Computed values

We ran r2SCAN on Pd$_2$SnS$_3$ (P$\bar{3}$m1) and found that its states at the Fermi level per eV per atom of its element (Pd 4d) is 0.46, its states at the Fermi level per eV per atom of its element (Sn 5s) is 0.16, its states at the Fermi level per eV per atom of its element (Sn 5p) is 0.44 and its states at the Fermi level per eV per atom of its element (S 3p) is 0.30.
When KAgS$_2$O$_7$ (P$\bar{1}$) is calculated with r2SCAN, the field gradient Vzz (K) is -1.33 ×10²¹ V/m², the field gradient's asymmetry (K) is 0.79, the quadrupole coupling size (K) is 1.94 MHz, the highest NQR line (K) is 1.07 MHz, the field gradient Vzz (Ag) is 5.31 ×10²¹ V/m² and the field gradient's asymmetry (Ag) is 0.89.
When Cu$_2$MoSe$_4$ (P$\bar{4}$2m) is calculated with r²SCAN+SOC, the valence split off energy is 0.10 eV, the valence spin splitting is 5 meV, the valence spin splitting coefficient α is 0.11 eV Å, the conduction spin splitting is 0.00 meV and the conduction spin splitting coefficient α is 0.09 eV Å.
We ran r²SCAN+rVV10 on LaYTe$_2$ (R3m) and found that its nearest neighbours (Y–Te) is 3.05 Å and its nearest neighbours (La–Te) is 3.16 Å.
We ran r²SCAN+rVV10 on Cs$_2$NaAcI$_6$ (Fm$\bar{3}$m) and found that its electron effective mass is 1.00 electron masses.
When La2ZnVO6 (P21/c) is calculated with r²SCAN+U, the field gradient Vzz (La) is -9.55 ×10²¹ V/m², the field gradient's asymmetry (La) is 0.88, the quadrupole coupling size (La) is 47.6 MHz, the highest NQR line (La) is 9.35 MHz, the field gradient Vzz (Zn) is 1.45 ×10²¹ V/m² and the field gradient's asymmetry (Zn) is 0.27.
When LaY$_2$AcSe$_4$ (P2/m) is calculated with r²SCAN+rVV10, the mean Bader charge (La) is 1.40 e, the mean Bader charge (Y) is 1.75 e, the mean Bader charge (Ac) is 1.57 e and the mean Bader charge (Se) is -1.62 e.
When Sc5PdPt4 (P4/mmm) is calculated with r2SCAN, the unscreened plasma energy of free electrons is 6.61 eV, the least unscreened plasma energy over polarisations is 5.95 eV, the lowest plasmon is 2.63 eV, the width of clear window above plasmon is 0.00 eV, the plasmonic quality −ε1/ε2 at 633 nm is 0.83 and the sunlight absorbed by an opaque piece is 34 %.